Computed values

InNi2 (Fd-3m, No. 227) (on the lattice of Cu2In) was studied in HISS, where its net spin moment equals 0.43 μB per atom.